HfGeSi2O8 (P2221) was studied in LAK (remark: doubtful: it includes the strain energy of another functional's geometry), where its relative energy E_rel (reference: C222 ordering) equals -35.46 meV/atom.

ZrGe3O8 (P2/c) (P2/c order with 25% unlike pairs) was studied in rigid-ion Morse (force field), where its relative energy E_rel (reference: C222 ordering) equals 1.617 meV/atom.

Within DFT-r2SCAN, Hf3SnO8 (I212121) is found to have a relative energy E_rel (reference: C222 ordering) of -0.952 meV/atom.